Calculations on a N–Mg defect pair (NO–MgSi) in α-quartz SiO₂ [No. 154] (charge +1, spin 1, about C1 symmetry, nucleus: N with 1 O at 1.25 Å and 1 Si at 1.93 Å, part of the defect and with the most spin) with DD-PBE0 on HSE06 geometries yield an isotropic ¹⁴N hyperfine coupling a of 57.4 MHz, an axial ¹⁴N hyperfine coupling b (A∥ = a + 2b) of -20.3 MHz, a quadrupole coupling eQVzz/h of ¹⁴N of 2.69 MHz and a net spin on the atom (in its Voronoi cell) of 1.423 electrons. Calculations on an O atom (bonded to C; 4.3 Å above the adsorbate-free surface's top heavy atom; one of 3 alike) of intact adsorbed W(CO)6 on bare Si(100) slab with p(2×2) dimer buckling (surface coverage 0.85 nm⁻²) with PBEsol ΔSCF on r²SCAN+rVV10 geometries (remark: its lab check passed, but had no case like this; at best metastable, as a reacted form is lower; less sure, as electrons probably drifted into a level that the hole pulls down) yield a core-level O 1s binding energy (from the vacuum level of the adsorbate-free surface, calibrated to one measured line) of 538.47 eV. With a collision-limit estimate on ωB97M(2)//PBE0-D3(BJ), we obtain for the gas-phase reaction Pt(dmae)2 → Pt(dmae) + dmae (dmae: 2-dimethylaminoethoxo) (remark: not checked against measurements; far from the other functionals) a log10 of an upper bound on the high-pressure rate constant in s⁻¹ (200 °C) of -37.5, a log10 of an upper bound on the high-pressure rate constant in s⁻¹ (300 °C) of -26.9 and a log10 of an upper bound on the high-pressure rate constant in s⁻¹ (400 °C) of -19.5. Calculations on dissociation of adsorbed Ir(CF₃C(O)CC(CF₃)O)(CO)₂ into adsorbed Ir(CO)₂ and adsorbed CF₃C(O)CC(CF₃)O on Ir(111) with rev-vdW-DF2 (remark: the barrier may be far too high, as the path may not begin at the reactant's lowest pose) yield a Ir-C distance in the transition state (breaking bond) of 2.72 Å, a magnitude of the transition state's imaginary frequency (rigid slab) of 77 cm-1, a net Bader charge on the adsorbate in the transition state of -0.84 e and a zero-point correction to the forward barrier of -0.01 eV. With LDA on r²SCAN geometries, we obtain for 1/2[11̄1](110) slip in NiAl [No. 221] (biaxially stretched by 2% in the plane) (remark: not checked against measurements; the energy rises all the way to the end) a unstable stacking fault energy (also relaxed sideways) of 854 mJ/m². Calculations on the gas-phase electron-impact dissociative ionization e + WO(NH₂)₂ → W(NH₂)₂⁺ + O + 2e with ωB97M-V//ωB97X-D3(BJ) (remark: not checked against measurements) yield a thermochemical threshold energy at 0 K of 14.47 eV. Calculations on the gas-phase reaction ZnHI → Zn + HI with PBE0-D3(BJ) yield a magnitude of the transition state's imaginary frequency of 828 cm-1, a Zn-H distance in the transition state (breaking bond) of 1.598 Å, a Zn-I distance in the transition state (breaking bond) of 2.775 Å and a I-H distance in the transition state (forming bond) of 2.299 Å. With optB88-vdW on rev-vdW-DF2 geometries, we obtain for an ordered monolayer of the carboxylic acid C13H10O2 (R-COOH → RCOO* + ½ H2, R = biphenyl-4-yl) on bare TiN(100) (3.2 molecules per nm², 2 per cell) (remark: not checked against measurements; noisy by about 0.05 eV) a work function of the uncoated surface of 3.19 eV. With r²SCAN+rVV10, we obtain for the band of the N-H stretch of NH bonded to N and two Ru (one mode per cell) at the reacting site after the step N2H4 → NHNH2* + H* (N2H4 dissociates at a bond to H) on bare Ru(0001) (1.0 nm² cell) (remark: not checked against measurements; the product may have lower forms) an infrared intensity (per cell, field normal to the surface) of 4.1 km/mol. With HSE06, we obtain for Zr on Y's site in YAG (Y3Al5O12) [Ia-3d] a distance from the Zr atom to its nearest neighbour, O (charge +1) of 2.18 Å, a displacement of the Zr atom from the lattice site (charge +1) of 0.00 Å, a distance from the Zr atom to its nearest neighbour, O (charge 0) of 2.26 Å, a displacement of the Zr atom from the lattice site (charge 0) of 0.00 Å, a distance from the Zr atom to its nearest neighbour, O (charge -1) of 2.29 Å and a displacement of the Zr atom from the lattice site (charge -1) of 0.06 Å. With r2SCAN, we obtain for Ta [No. 229] (biaxial tension, εxx = εyy, σzz = 0, z ⊥ (100)) a volume change (at 15% biaxial strain) of 14.6 %, a volume change (at 15.2% biaxial strain) of 14.8 %, a volume change (at 15.5% biaxial strain) of 14.9 %, a volume change (at 15.8% biaxial strain) of 14.8 % and a volume change (at 16% biaxial strain) of 14.0 %. With optB88-vdW//rev-vdW-DF2, we obtain for the reaction Si2H6* → 2 SiH3* on Ni-terminated δ-Ni2Si(100) (axes b < a < c) (remark: the same calculation in rev-vdW-DF2 missed its lab check; an earlier saddle may be higher; it probably has a faster way to split) an activation barrier from the adsorbed reactant of 0.67 eV and an energy of the transition state relative to the gas-phase reactant of -2.04 eV. With PBEsol ΔSCF on r²SCAN+rVV10 geometries, we obtain for a surface Co atom (bonded to 7 Si, and to Se of the adsorbate; 0.4 Å below the adsorbate-free surface's top heavy atom) beside intact adsorbed H2Se on adsorbate-free (111) surface of CoSi₂ with Si/Co/Si as its top three atomic layers (surface coverage 0.91 nm⁻²) (remark: its lab check passed, but had no case like this; its calibration, in a metal, may not carry over; at best metastable, as a reacted form is lower) a core-level Co 2p3/2 binding energy (from the Fermi level, calibrated to one measured line) of 778.41 eV. With PBE0-D3(BJ), we obtain for the gas-phase reaction SnMe3(NEt2) → SnHMe3 + EtN=CHMe a magnitude of the transition state's imaginary frequency of 842 cm-1, a C-H distance in the transition state (breaking bond) of 1.484 Å, a Sn-N distance in the transition state (breaking bond) of 2.448 Å and a Sn-H distance in the transition state (forming bond) of 1.952 Å. Calculations on R3m InGaZnO₄ with 25% of the In atoms replaced by Si (3.1×10²¹ cm⁻³) (Ga/Zn layer-ordered crystal, periodic neutral dopants, pristine r2SCAN cell, no SOC) with LAK on r²SCAN geometries (remark: the same calculation in HSE06 missed its lab check) yield a computed change in the band gap (undoped host with as many electrons in jellium) of 0.034 eV, a rise of the absorption edge (undoped host with as many electrons in jellium) of 2.003 eV, an optical effective mass (undoped host with as many electrons in jellium) of 0.644 m_e and a unscreened plasma energy (undoped host with as many electrons in jellium) of 2.56 eV. Calculations on WOCl₂* → WOCl* + Cl* on the Si-terminated tetragonal WSi₂(112) surface with rev-vdW-DF2 (remark: this method missed its lab check) yield an activation barrier from the adsorbed reactant of 0.10 eV.